DFT results

According to HSE, the (100) face of HfFeNiSi₂ [I4̄m2] (7.4 Å film) has a magnetic moment of 0.54 μB per atom.
According to vdW-DF2, Ag substituting for Nb in WC-type NbN [P-6m2] (1 in 27) (remark: doubtful: the average over energy may be far from the value at the Fermi level itself, and can even change the other way) has a density of states within about 0.4 eV of the Fermi level of 0.165 states/eV per atom.
According to GGA-PBEsol, Sr-site Y (Y_Sr) (17-fold site) in Sr₃Mg₃In₈ [Immm] (16.7% Y) has a density of states within about 0.4 eV of the Fermi level of 0.373 states/eV per atom.
At the r2SCAN+D3(BJ) level, VRh₃ [Pm3̄m] shows a density of states within about 0.2 eV of the Fermi level of 0.553 states/eV per atom and a mean Fermi velocity of 5.120 10⁵ m/s.
At the r²SCAN level, V3Mo3Si2 [R32] shows a density of states within about 0.4 eV of the Fermi level of 0.461 states/eV per atom.
At the HSE level, the (100) face of CsNaPo [P4/nmm] (10.7 Å film) shows a calculated band gap of 2.02 eV.
According to PET-OMat-S (machine-learned potential), MoRh3Zn2 [P4/mmm] has a volume of 14.1 Å³ per atom.
According to GGA-PBEsol, a neutral interstitial Cu atom (Cuᵢ) in In₅AlAs₄Sb₂ [P1] (24-atom cell, from the pure elements) (remark: doubtful) has a formation energy of 1.20 eV.
At the r2SCAN+SOC level, B-site Te (Te_B) in hexagonal TaB₂ (1 in 16) shows a density of states within about 0.4 eV of the Fermi level of 0.333 states/eV per atom.
At the optB86b-vdW level, the (100) face of Bi₂Se₃ [P2₁/m] (14.4 Å film) shows an electron affinity of 4.69 eV.
According to r²SCAN, Ta-site In (In_Ta) in C15 Laves phase TaV₂ (1 in 8) has a density of states within about 0.4 eV of the Fermi level of 1.016 states/eV per atom.
According to r²SCAN, Nb-site W (W_Nb) in NbMo₅ [C2/m] (1 in 6) has a lattice constant a of 9.498 Å, a lattice constant b of 4.488 Å, a lattice constant c of 5.484 Å, a mean distance from the doped site to its 8 nearest neighbours of 2.735 Å and a change in volume per atom of -0.302 %.
At the r2SCAN+SOC level, Pb substituting for Al in hcp Al [P63/mmc] (1 in 48) (remark: doubtful) shows a substitution energy of 1.90 eV.
According to r²SCAN, P-site As (As_P) in SrGaP [Pnma] (1 in 8) has a substitution energy of -0.02 eV.
At the r2SCAN+rVV10 level, a neutral Sr-on-Ca antisite defect (Sr_Ca) in Na₃Sr₂CaSb₂Bi [Amm2] (36-atom cell, from the pure elements) (remark: doubtful: it includes the strain energy of another functional's geometry) shows a formation energy of -0.25 eV.
According to GGA-PBEsol, a neutral vacant Ag site (Vac_Ag) (next to 9 Ag and 3 Cu) in Ag₂CuAl₂ [R3m] (35-atom cell, from the pure elements) has a formation energy of 1.14 eV.